Computed values

Q: What does optB88-vdW//rev-vdW-DF2 give for *HCHO → *CH2 + *O on Ru(0001) predosed with chlorine to 5.9 atoms nm⁻² (1.02 nm² of surface per periodic cell) (remark: the same calculation in rev-vdW-DF2 missed its lab check on clean surfaces' barriers; any barrier to entering the layer is left out)?
A: The apparent activation barrier, referenced to the gas-phase reactant is 0.08 eV.

Q: What does rev-vdW-DF2 give for Si2H6 decomposition (Si2H6* → 2 SiH3*) on Si-terminated tetragonal MoSi2(112) predosed with 5.6 I per nm² (1.24 nm² of surface per periodic cell) (remark: this method missed its lab check on clean surfaces' barriers; the surface itself rearranges; the barrier may be far too high, as the path may not begin at the reactant's lowest pose; the layer rearranges into a higher form than its reference, and a lower one may exist; the search may have missed a lower arrangement of the layer)?
A: The forward barrier E_a,fwd, referenced to the adsorbed reactant is 1.71 eV and the reverse reaction barrier with respect to separately adsorbed products is 1.70 eV.